Calculated properties

With rev-vdW-DF2, we obtain for MoF6 adsorbed on Mo(110) precovered with 14.3 Al per nm² (1.12 nm² cell) (remark: an adsorbed state may be short-lived) a d(F_ads–Al_surf), shortest of 1.76 Å and a max. Mo-F bond length (adsorbate) of 2.35 Å.